Relaxed structures from a DFT study of a Ga dangling bond (backed by three N) near the interface of SiO2 on the polar faces of Al0.25Ga0.75N

They can include metastable forms and reference structures, such as a clean host or a free molecule. Learned potentials proposed many of the starting structures, and made any amorphous part.

A reaction's end (Al20Ga59H7N75O73SSi33, net moment 1 μB), relaxed in r2SCAN:
268
Lattice="11.4786 0 0 -0.4415 11.4701 0 0.8757 -0.6175 24.9292" pbc="T T T"
N 2.249 8.827 0.426
N 8.44 7.166 0.49
N 4.57 11.037 0.555
N 9.348 4.142 0.652
N 6.193 4.878 0.721
N 3.249 5.702 0.678
N 0.109 6.431 0.661
N 5.374 7.913 0.652
N 7.167 1.886 0.844
N 0.979 3.375 0.817
N 10.695 9.538 0.821
N 7.723 10.305 0.818
N 1.811 0.389 0.855
N 10.318 1.122 0.911
N 4.074 2.681 0.935
Ga 7.978 5.389 1.236
Ga 1.869 7.01 1.232
Ga 10.239 7.689 1.211
Ga 4.043 9.276 1.19
Ga 6.733 0.066 1.321
Ga 3.685 0.826 1.27
Ga 11.101 4.682 1.301
Al 4.968 6.157 1.347
Ga 7.16 8.499 1.291
Al 0.99 10.04 1.26
Al 0.537 1.64 1.44
Ga 8.953 2.378 1.378
Ga 2.729 3.962 1.393
Al 9.428 10.836 1.402
Ga 5.853 3.152 1.475
N 3.665 0.825 3.249
N 11.108 4.662 3.247
N 7.971 5.42 3.218
N 4.946 6.19 3.248
N 1.914 6.978 3.219
N 10.213 7.687 3.185
N 7.094 8.456 3.234
N 4.046 9.193 3.188
N 1.038 9.948 3.173
N 6.709 0.061 3.269
N 0.565 1.621 3.301
N 8.907 2.382 3.32
N 2.746 3.971 3.326
N 9.379 10.766 3.275
N 5.845 3.182 3.386
Ga 1.889 0.295 3.838
Ga 0.106 6.449 3.842
Al 5.359 7.956 3.844
Al 2.323 8.722 3.846
Ga 10.715 9.469 3.827
Ga 10.256 1.096 3.888
Ga 7.141 1.845 3.935
Ga 4.056 2.625 3.912
Ga 0.972 3.416 3.917
Ga 9.332 4.185 3.894
Al 6.254 4.949 3.9
Al 3.203 5.715 3.881
Ga 8.45 7.192 3.863
Ga 7.592 10.246 3.882
Ga 4.508 10.987 3.882
N 1.867 0.291 5.782
N 10.238 1.075 5.821
N 0.93 3.414 5.849
N 9.375 4.184 5.84
N 6.253 4.939 5.796
N 3.169 5.706 5.783
N 0.123 6.405 5.814
N 8.448 7.204 5.814
N 5.341 7.981 5.756
N 2.342 8.683 5.768
N 10.695 9.464 5.773
N 7.54 10.268 5.837
N 4.525 10.96 5.844
N 7.114 1.798 5.868
N 4.045 2.611 5.854
Al 6.682 0.047 6.45
Ga 3.634 0.796 6.432
Ga 0.542 1.584 6.399
Ga 8.9 2.369 6.407
Ga 2.719 3.917 6.445
Al 11.114 4.659 6.431
Al 1.866 6.929 6.392
Ga 10.232 7.682 6.413
Al 4.069 9.21 6.43
Ga 0.99 9.967 6.39
Ga 9.347 10.739 6.389
Ga 5.828 3.15 6.462
Ga 8.008 5.425 6.491
Ga 4.933 6.204 6.497
Ga 7.1 8.462 6.463
N 6.662 0.061 8.345
N 0.56 1.528 8.337
N 8.889 2.357 8.323
N 11.109 4.616 8.323
N 1.87 6.881 8.286
N 4.102 9.177 8.344
N 0.987 9.997 8.345
N 9.334 10.72 8.329
N 3.591 0.827 8.379
N 5.8 3.183 8.414
N 2.744 3.852 8.395
N 7.96 5.397 8.447
N 10.199 7.681 8.356
N 7.053 8.425 8.429
N 4.97 6.191 8.497
Al 1.859 0.29 8.913
Ga 10.217 1.07 8.868
Al 4.067 2.598 8.917
Ga 0.082 6.418 8.94
Ga 2.313 8.661 8.906
Ga 10.676 9.457 8.935
Ga 7.133 1.854 8.994
Ga 0.953 3.324 8.974
Ga 9.333 4.121 8.995
Ga 7.543 10.232 8.955
Ga 4.463 10.99 9.029
Al 6.245 4.909 9.12
Ga 3.183 5.627 9.079
Ga 8.432 7.191 9.08
Al 5.344 7.954 9.141
N 1.806 0.26 10.799
N 10.19 1.085 10.769
N 4.088 2.589 10.755
N 2.28 8.6 10.834
N 7.207 1.853 10.931
N 9.36 4.052 10.936
N 11.574 6.419 10.854
N 10.675 9.475 10.926
N 7.573 10.248 10.885
N 0.896 3.216 10.964
N 8.443 7.202 11.027
N 4.415 10.972 11.018
N 6.276 4.907 11.081
N 3.127 5.575 11.098
N 5.274 8.014 11.121
Ga 1.008 9.937 11.285
Ga 9.345 10.781 11.294
Ga 11.13 4.626 11.405
Ga 6.675 0.082 11.531
Ga 3.556 0.867 11.502
Al 0.433 1.398 11.459
Al 8.948 2.298 11.546
Ga 2.703 3.68 11.523
Al 1.806 6.89 11.541
Ga 5.814 3.058 11.556
Ga 8.105 5.381 11.662
Ga 10.238 7.681 11.676
Ga 7.131 8.509 11.703
Al 3.869 9.251 11.68
Ga 4.917 6.163 11.823
O 11.506 0.617 13.008
O 9.333 2.083 13.232
O 5.422 2.376 13.196
H 10.461 7.824 13.186
O 2.908 9.47 13.184
O 6.896 -0.071 13.294
O 11.464 5.128 13.288
H 0.687 5.842 13.334
S 2.756 1.96 13.366
O 8.826 5.333 13.356
H 1.494 1.461 13.478
O 7.463 8.925 13.46
O 5.005 6.111 13.662
Si 10.239 0.98 13.987
Si 7.405 10.402 14.116
O 8.952 11.042 14.118
Si 10.104 5.295 14.284
Si 5.546 2.6 14.773
Si 3.167 9.403 14.798
O 6.773 3.657 14.92
O 4.12 10.67 15.036
Si 4.372 6.482 15.101
O 3.904 8.019 15.121
O 10.322 4.021 15.222
O 10.288 6.606 15.23
O 10.913 1.53 15.367
O 4.167 3.222 15.36
O 3.036 5.536 15.351
O 1.39 3.389 15.642
O 6.741 10.427 15.601
O 5.899 1.314 15.691
O 1.892 9.494 15.812
Si 5.785 -0.278 15.939
Si 2.886 4.017 15.917
Si 11.315 2.992 15.969
O 8.076 5.622 16.07
Si 7.448 4.117 16.287
O 5.367 6.388 16.412
Si 9.191 6.774 16.414
O 8.783 8.345 16.555
O 10.998 9.795 16.732
O 8.465 2.996 16.841
Si 1.05 9.466 17.198
O 6.298 4.213 17.432
Si 9.553 9.504 17.412
O 4.927 10.81 17.447
O 3.042 3.978 17.498
O 10.942 3.051 17.558
O 8.649 10.828 17.679
Si 5.851 5.721 17.823
O 9.752 6.346 17.869
O 1.112 8.025 17.989
Si 9.414 2.987 18.156
O 1.563 10.615 18.253
O 7.175 6.308 18.611
O 4.61 5.685 18.85
Si 3.278 4.754 18.87
O 9.927 8.983 18.905
Si 5.485 -0.265 19
Si 8.597 0.141 19.04
O 9.198 1.636 18.995
Si 8.703 5.842 19.011
O 8.962 4.237 19.101
O 2.004 5.709 19.097
O 7.016 0.167 19.233
O 4.588 1.065 19.244
Si 1.498 7.213 19.359
Si 1.772 -0.259 19.759
O 2.124 1.313 19.915
O 3.469 3.563 19.925
O 4.59 9.887 19.859
O 2.718 8.017 20.035
Si 3.599 1.976 20.157
Si 10.046 9.901 20.242
O 11.284 10.929 20.186
O 8.735 10.826 20.34
O 9.085 6.54 20.404
O 11.73 6.986 20.39
Si 3.383 9.29 20.769
O 2.272 10.467 20.847
Si 10.342 7.204 21.173
O 10.178 8.797 21.395
O 4.232 1.945 21.637
O 5.775 -0.213 22.07
O 3.676 8.791 22.3
Si 5.198 1.164 22.637
O 10.211 6.516 22.672
O 6.161 8.626 23.115
O 5.341 4.214 23.18
O 1.594 7.283 23.17
O 8.754 4.106 23.336
O 11.466 4.234 23.256
O 2.727 4.687 23.301
O 6.39 1.943 23.419
O 10.147 1.901 23.35
O 7.396 6.252 23.37
O 8.158 -0.565 23.545
O 1.513 0.872 23.474
O 4.65 6.616 23.499
O 8.713 8.329 23.534
Si 2.678 8.389 23.539
Ga 5.973 10.356 23.496
Ga 1.159 5.559 23.635
O 10.294 10.353 23.626
Ga 6.993 3.729 23.71
Si 8.949 6.749 23.683
O 1.898 9.834 23.67
O 4.102 0.568 23.76
Si 10.173 3.447 23.763
Si 4.175 5.075 23.801
Si 6.131 7.226 23.8
Ga 11.243 0.595 23.862
Si 2.655 -0.088 24.024
Si 8.817 9.854 23.98
H 7.999 1.243 24.747
H 1.883 2.738 24.721
H 11.522 9.016 24.729
H 5.065 2.12 24.854

A reaction's end (Al20Ga59H7N75O73SSi33, net moment 1 μB), relaxed in r2SCAN:
268
Lattice="11.4786 0 0 -0.4415 11.4701 0 0.8757 -0.6175 24.9292" pbc="T T T"
N 2.242 8.836 0.43
N 8.438 7.178 0.495
N 4.562 11.047 0.564
N 9.339 4.152 0.661
N 6.185 4.888 0.726
N 3.239 5.713 0.692
N 0.1 6.441 0.672
N 5.37 7.92 0.663
N 1.809 0.403 0.85
N 7.16 1.896 0.845
N 0.972 3.387 0.823
N 10.693 9.554 0.822
N 7.72 10.311 0.814
N 10.311 1.131 0.913
N 4.067 2.693 0.939
Ga 7.97 5.4 1.24
Ga 1.861 7.022 1.239
Ga 10.234 7.705 1.216
Ga 4.037 9.285 1.195
Ga 6.73 0.076 1.324
Ga 3.678 0.84 1.28
Ga 11.092 4.693 1.309
Ga 7.156 8.508 1.295
Al 0.987 10.056 1.265
Al 0.53 1.652 1.441
Ga 8.944 2.388 1.381
Ga 2.721 3.973 1.403
Al 4.96 6.165 1.356
Al 9.421 10.848 1.405
Ga 5.846 3.162 1.479
N 7.959 5.439 3.223
N 1.903 7.002 3.228
N 10.203 7.71 3.191
N 7.083 8.476 3.237
N 4.035 9.214 3.196
N 1.028 9.973 3.181
N 6.698 0.083 3.273
N 3.652 0.847 3.258
N 0.555 1.641 3.303
N 8.894 2.401 3.324
N 2.736 3.992 3.335
N 11.097 4.683 3.255
N 4.935 6.208 3.258
N 9.367 10.787 3.279
N 5.834 3.199 3.39
Ga 0.094 6.471 3.847
Al 5.348 7.977 3.847
Ga 10.704 9.493 3.832
Ga 1.877 0.321 3.853
Ga 10.244 1.12 3.891
Ga 7.129 1.867 3.946
Ga 4.047 2.647 3.921
Ga 0.961 3.436 3.923
Ga 9.319 4.204 3.899
Al 6.244 4.965 3.906
Al 3.191 5.738 3.89
Ga 8.438 7.211 3.865
Al 2.31 8.748 3.855
Ga 7.58 10.267 3.885
Ga 4.497 11.011 3.888
N 1.851 0.328 5.802
N 10.222 1.11 5.822
N 9.361 4.209 5.845
N 6.239 4.957 5.803
N 3.152 5.74 5.795
N 0.108 6.439 5.821
N 8.431 7.229 5.813
N 5.327 8.011 5.759
N 2.322 8.721 5.781
N 10.679 9.499 5.779
N 7.523 10.299 5.837
N 7.096 1.83 5.883
N 4.029 2.64 5.861
N 0.919 3.446 5.854
N 4.508 10.993 5.853
Ga 3.621 0.833 6.449
Ga 0.518 1.625 6.415
Ga 8.886 2.397 6.424
Al 11.099 4.689 6.432
Al 1.847 6.966 6.399
Ga 10.212 7.718 6.409
Al 4.056 9.242 6.429
Ga 0.967 10.006 6.406
Ga 9.328 10.778 6.389
Al 6.667 0.076 6.459
Ga 5.803 3.175 6.49
Ga 2.707 3.945 6.456
Ga 7.993 5.448 6.496
Ga 4.927 6.231 6.493
Ga 7.09 8.493 6.465
N 8.87 2.389 8.34
N 11.093 4.66 8.318
N 1.846 6.941 8.302
N 10.168 7.729 8.349
N 4.084 9.212 8.346
N 9.307 10.77 8.319
N 6.641 0.092 8.354
N 3.575 0.871 8.401
N 0.53 1.588 8.35
N 2.738 3.899 8.404
N 7.942 5.422 8.448
N 7.045 8.463 8.427
N 0.951 10.053 8.379
N 5.76 3.21 8.452
N 4.972 6.223 8.487
Al 1.834 0.365 8.911
Ga 10.192 1.1 8.909
Ga 11.512 6.457 8.917
Ga 2.298 8.73 8.892
Ga 10.609 9.506 8.948
Ga 7.111 1.887 9.006
Al 4.025 2.639 8.991
Ga 0.947 3.389 9.007
Ga 9.326 4.157 9.011
Ga 3.188 5.674 9.048
Ga 7.535 10.272 8.967
Ga 4.447 11.022 9.036
Al 6.237 4.933 9.138
Ga 8.414 7.213 9.08
Al 5.339 7.985 9.126
N 1.784 0.355 10.802
N 10.166 1.112 10.812
N 11.541 6.491 10.833
N 7.173 1.884 10.941
N 4.001 2.622 10.854
N 9.352 4.096 10.932
N 2.242 8.7 10.867
N 10.605 9.536 10.935
N 7.551 10.284 10.883
N 0.909 3.299 10.959
N 8.439 7.216 11.022
N 4.39 10.975 11.026
N 6.253 4.919 11.103
N 3.124 5.73 11.051
N 5.282 8.038 11.087
Al 1.772 6.949 11.244
Ga 0.921 10.029 11.158
Al 0.418 1.53 11.428
Ga 6.649 0.107 11.519
Ga 3.549 0.878 11.511
Al 8.918 2.356 11.535
Ga 11.126 4.671 11.5
Ga 9.286 10.835 11.466
Ga 5.763 3.071 11.592
Ga 2.678 3.862 11.718
Ga 8.106 5.399 11.707
Ga 10.215 7.722 11.702
Ga 7.13 8.524 11.652
Al 3.899 9.238 11.701
Ga 4.921 6.209 11.806
O 11.635 0.949 13.05
O 5.401 2.229 13.182
O 9.252 2.152 13.234
O 11.474 5.183 13.213
H 10.483 7.901 13.201
O 6.855 -0.137 13.283
O 3.123 9.155 13.298
O 8.804 5.352 13.395
O 7.52 8.893 13.413
O 5.028 6.216 13.641
H 2.118 -0.301 13.727
O 9.046 11.054 13.662
S 2.805 0.851 13.789
Si 10.263 1.098 13.9
Si 7.486 10.386 13.996
Si 10.202 5.278 14.197
H 3.923 0.232 14.255
Si 5.518 2.456 14.76
Si 3.283 9.169 14.916
O 6.67 3.578 14.966
Si 4.407 6.315 15.123
O 4.369 10.348 15.132
O 10.342 4.006 15.195
O 3.122 5.296 15.219
O 10.287 6.562 15.223
O 4.029 2.879 15.256
O 10.748 1.464 15.402
O 3.797 7.769 15.438
O 1.363 3.209 15.603
O 7.026 10.475 15.553
O 5.902 1.168 15.667
Si 2.856 3.822 15.834
O 1.941 9.489 15.801
Si 11.266 2.933 15.942
Si 5.559 11.058 15.971
O 8.078 5.509 16.112
Si 7.448 4.01 16.302
O 5.446 6.17 16.38
Si 9.207 6.666 16.409
O 8.785 8.241 16.6
O 11.005 9.704 16.727
O 8.475 2.878 16.822
Si 1.068 9.401 17.183
O 3.081 3.891 17.409
Si 9.568 9.396 17.442
O 10.946 2.999 17.543
O 6.342 4.069 17.501
O 5.212 10.687 17.49
O 8.656 10.712 17.747
Si 5.896 5.588 17.84
O 9.778 6.249 17.87
O 1.151 7.965 17.976
Si 9.427 2.899 18.145
O 1.587 10.56 18.219
O 7.196 6.209 18.639
Si 3.291 4.667 18.787
O 4.616 5.607 18.814
O 9.987 8.894 18.93
Si 5.583 -0.355 19.043
O 9.256 1.55 18.998
O 2.02 5.625 19.02
Si 8.734 5.75 19.013
Si 8.65 0.061 19.104
O 8.968 4.141 19.096
O 4.617 0.944 19.191
Si 1.533 7.127 19.335
O 7.078 0.13 19.38
Si 1.813 -0.329 19.731
O 3.496 3.472 19.833
O 2.169 1.239 19.89
O 4.646 9.79 19.866
O 2.76 7.919 20.021
Si 3.649 1.896 20.096
O 11.332 10.866 20.173
Si 10.113 9.821 20.26
O 9.134 6.454 20.403
O 11.779 6.885 20.384
O 8.805 10.744 20.393
Si 3.416 9.2 20.754
O 2.313 10.383 20.804
Si 10.39 7.123 21.169
O 10.268 8.718 21.408
O 4.298 1.919 21.568
O 5.757 -0.244 22.087
O 3.68 8.732 22.297
Si 5.214 1.158 22.627
O 10.223 6.477 22.687
O 6.167 8.623 23.13
O 5.319 4.181 23.209
O 1.567 7.297 23.192
O 8.75 4.107 23.344
O 11.475 4.217 23.272
O 2.718 4.703 23.309
O 6.412 1.931 23.404
O 10.131 1.901 23.362
O 7.402 6.253 23.38
O 8.156 -0.565 23.547
O 1.504 0.881 23.473
O 4.665 6.601 23.506
O 8.733 8.329 23.518
Si 2.67 8.392 23.541
Ga 5.974 10.352 23.514
Ga 1.145 5.565 23.646
O 1.925 9.854 23.649
O 10.294 10.358 23.615
O 4.09 0.619 23.748
Ga 6.989 3.722 23.713
Si 8.957 6.749 23.684
Si 10.167 3.448 23.772
Si 4.169 5.072 23.816
Si 6.136 7.223 23.811
Ga 11.236 0.599 23.863
Si 2.658 -0.067 24.018
Si 8.819 9.854 23.973
H 7.992 1.253 24.749
H 1.875 2.756 24.727
H 11.518 9.03 24.73
H 5.043 2.129 24.857

A reaction's end (Al20Ga59H7N75O73SSi33, net moment 1 μB), relaxed in r2SCAN:
268
Lattice="11.4786 0 0 -0.4415 11.4701 0 0.8757 -0.6175 24.9292" pbc="T T T"
N 2.251 8.816 0.415
N 8.445 7.162 0.473
N 9.347 4.136 0.639
N 5.378 7.901 0.642
N 4.576 11.023 0.553
N 6.194 4.87 0.709
N 3.248 5.695 0.674
N 0.107 6.425 0.654
N 1.813 0.384 0.845
N 7.168 1.877 0.83
N 0.979 3.372 0.808
N 10.698 9.534 0.807
N 7.729 10.291 0.8
N 10.32 1.116 0.896
N 4.074 2.678 0.926
Ga 7.979 5.385 1.217
Ga 1.868 7.004 1.219
Ga 10.239 7.687 1.197
Ga 4.045 9.264 1.179
Al 0.992 10.036 1.245
Ga 6.741 0.057 1.31
Ga 3.689 0.821 1.254
Ga 11.098 4.677 1.289
Al 4.968 6.148 1.337
Ga 7.163 8.49 1.277
Al 0.537 1.636 1.426
Ga 8.952 2.371 1.359
Ga 2.728 3.957 1.387
Al 9.43 10.831 1.386
Ga 5.856 3.144 1.461
N 3.663 0.829 3.236
N 11.102 4.668 3.237
N 7.967 5.426 3.201
N 4.943 6.193 3.239
N 1.91 6.985 3.209
N 10.208 7.695 3.171
N 7.091 8.46 3.22
N 4.043 9.196 3.178
N 1.035 9.953 3.16
N 6.709 0.064 3.258
N 0.561 1.625 3.287
N 8.901 2.385 3.3
N 2.743 3.976 3.32
N 9.375 10.77 3.26
N 5.844 3.183 3.373
Ga 1.886 0.301 3.822
Ga 0.099 6.459 3.822
Ga 8.445 7.196 3.848
Al 5.357 7.962 3.828
Al 2.318 8.733 3.834
Ga 10.711 9.478 3.813
Ga 10.248 1.103 3.869
Ga 7.14 1.849 3.926
Ga 4.056 2.628 3.898
Ga 0.966 3.42 3.901
Ga 9.321 4.186 3.874
Al 6.253 4.95 3.882
Al 3.198 5.723 3.869
Ga 7.59 10.25 3.871
Ga 4.507 10.993 3.868
N 5.338 7.999 5.74
N 1.86 0.308 5.768
N 10.224 1.091 5.799
N 4.041 2.623 5.84
N 0.921 3.429 5.835
N 9.358 4.191 5.819
N 6.248 4.945 5.778
N 3.16 5.729 5.776
N 0.111 6.431 5.795
N 8.438 7.216 5.8
N 2.332 8.71 5.759
N 10.686 9.486 5.76
N 7.533 10.282 5.826
N 4.521 10.976 5.832
N 7.109 1.812 5.861
Al 6.678 0.062 6.443
Ga 3.627 0.81 6.418
Ga 0.523 1.593 6.378
Ga 8.895 2.378 6.41
Ga 2.715 3.928 6.417
Al 11.094 4.681 6.388
Al 1.85 6.959 6.367
Ga 10.216 7.711 6.395
Al 4.065 9.228 6.412
Ga 0.974 9.994 6.385
Ga 9.338 10.762 6.38
Ga 5.822 3.162 6.457
Ga 7.999 5.436 6.479
Ga 4.942 6.221 6.463
Ga 7.097 8.479 6.457
N 6.656 0.084 8.338
N 0.532 1.547 8.309
N 8.883 2.369 8.331
N 11.071 4.661 8.267
N 1.845 6.939 8.272
N 10.173 7.727 8.339
N 4.094 9.198 8.33
N 9.321 10.752 8.312
N 3.582 0.847 8.362
N 5.786 3.201 8.415
N 2.739 3.882 8.375
N 7.943 5.414 8.433
N 7.05 8.449 8.424
N 0.96 10.043 8.352
N 4.987 6.218 8.462
Al 1.848 0.345 8.91
Ga 10.201 1.076 8.911
Al 4.058 2.605 8.916
Ga 0.901 3.361 8.887
Ga 11.509 6.445 8.883
Ga 2.301 8.734 8.87
Ga 7.122 1.875 9.001
Ga 9.318 4.143 8.99
Ga 3.199 5.686 8.958
Ga 10.633 9.5 8.958
Ga 7.548 10.26 8.955
Ga 4.458 11.015 9.022
Al 6.24 4.922 9.125
Ga 8.421 7.2 9.074
Al 5.343 7.978 9.124
N 1.791 0.339 10.8
N 10.176 1.094 10.821
N 4.045 2.617 10.766
N 0.858 3.284 10.818
N 11.544 6.473 10.801
N 2.254 8.687 10.836
N 7.176 1.876 10.946
N 9.342 4.081 10.91
N 10.634 9.525 10.95
N 7.572 10.268 10.868
N 3.125 5.718 10.975
N 8.447 7.197 11.022
N 4.417 10.975 10.993
N 6.251 4.916 11.102
N 5.273 8.025 11.114
Ga 2.657 3.851 11.231
Al 1.775 6.944 11.175
Ga 0.955 10.025 11.226
Al 0.434 1.512 11.419
Ga 6.665 0.081 11.501
Al 8.927 2.343 11.545
Ga 11.109 4.661 11.455
Ga 9.3 10.817 11.486
Ga 3.572 0.878 11.614
Ga 5.772 3.061 11.591
Ga 7.143 8.518 11.645
Ga 8.11 5.38 11.713
Ga 10.228 7.71 11.693
Al 3.885 9.273 11.693
Ga 4.917 6.193 11.821
O 11.7 1.077 13.093
H 2.693 2.088 13.168
O 9.273 2.172 13.245
O 5.301 2.341 13.229
O 11.421 5.146 13.181
H 10.504 7.851 13.193
O 3.012 9.331 13.242
O 6.919 -0.106 13.267
S 2.389 3.467 13.418
O 8.771 5.262 13.416
O 7.572 8.911 13.39
H 3.711 3.684 13.527
O 9.102 11.076 13.648
O 4.849 6.033 13.671
Si 10.307 1.14 13.919
Si 7.531 10.402 13.991
Si 10.181 5.234 14.209
Si 5.488 2.401 14.828
Si 3.211 9.237 14.86
O 6.577 3.595 15.014
O 4.438 10.239 15.111
Si 4.3 6.302 15.181
O 10.243 6.552 15.199
O 3.547 7.716 15.227
O 10.426 4.014 15.255
O 10.722 1.47 15.454
O 4.027 2.686 15.504
O 3.163 5.175 15.537
O 7.061 10.436 15.544
O 6.013 1.11 15.62
O 1.939 9.589 15.827
Si 5.575 11.005 15.946
O 1.374 3.108 15.988
Si 11.239 2.906 16.083
Si 2.9 3.675 16.124
O 8.014 5.569 16.09
Si 7.367 4.083 16.32
O 5.373 6.386 16.431
Si 9.18 6.691 16.397
O 8.803 8.276 16.602
O 10.996 9.772 16.744
O 8.385 2.957 16.865
Si 1.061 9.468 17.193
O 6.252 4.206 17.5
Si 9.563 9.442 17.453
O 5.183 10.732 17.478
O 10.825 2.996 17.654
O 3.204 3.733 17.678
O 8.635 10.748 17.775
Si 5.842 5.728 17.86
O 9.735 6.245 17.858
O 1.142 8.009 17.957
Si 9.298 2.944 18.214
O 1.571 10.605 18.26
O 7.163 6.327 18.633
Si 3.318 4.7 18.943
O 4.603 5.693 18.89
O 9.992 8.939 18.939
Si 5.527 -0.304 19.028
O 2.021 5.656 19.004
Si 8.68 5.816 19.02
Si 8.596 0.071 19.137
O 9.114 1.594 19.059
O 4.607 1.033 19.2
O 8.848 4.201 19.151
Si 1.51 7.158 19.311
O 7.028 0.1 19.415
Si 1.791 -0.264 19.762
O 4.561 9.846 19.839
O 2.166 1.303 19.914
O 2.708 7.961 20.031
O 3.504 3.576 20.077
Si 3.643 1.96 20.152
O 11.3 10.946 20.19
O 11.749 6.889 20.345
Si 10.109 9.866 20.271
O 9.097 6.537 20.395
O 8.781 10.759 20.416
Si 3.367 9.243 20.757
O 2.265 10.428 20.849
Si 10.382 7.158 21.153
O 10.301 8.753 21.409
O 4.287 1.875 21.619
O 5.781 -0.27 22.082
O 3.673 8.751 22.288
Si 5.233 1.118 22.643
O 10.226 6.478 22.659
O 6.172 8.597 23.103
O 5.331 4.163 23.192
O 11.476 4.209 23.248
O 1.58 7.275 23.168
O 10.149 1.885 23.341
O 8.756 4.085 23.322
O 2.724 4.678 23.299
O 6.422 1.907 23.415
O 7.41 6.234 23.361
O 8.165 -0.58 23.539
O 1.525 0.867 23.462
O 4.667 6.582 23.483
O 8.735 8.318 23.499
Si 2.672 8.376 23.529
Ga 5.988 10.319 23.506
Ga 1.154 5.548 23.626
O 10.305 10.344 23.611
Si 10.175 3.432 23.75
Ga 6.998 3.702 23.698
Si 8.963 6.738 23.661
O 1.907 9.827 23.661
O 4.118 0.556 23.766
Ga 11.254 0.586 23.846
Si 4.176 5.052 23.796
Si 6.141 7.2 23.79
Si 2.665 -0.095 24.014
Si 8.83 9.84 23.961
H 7.993 1.232 24.734
H 1.885 2.74 24.712
H 11.524 9.012 24.715
H 5.054 2.123 24.844
